Calculated properties

formula  symmetry  experimental value  theory  isotropic shear modulus [GPa]  isotropic Young's modulus [GPa]  isotropic Poisson's ratio  elastic constant C11 [GPa]  elastic constant C12 [GPa]  elastic constant C13 [GPa]
Ni  Fm-3m  shear modulus 80 GPa, Young's modulus 210 GPa (298 K), Poisson's ratio 0.31 (293 K), C11 246.5 GPa (fcc), C12 147.3 GPa (fcc)  optB88-vdW  92.0  240  0.302  281  163  163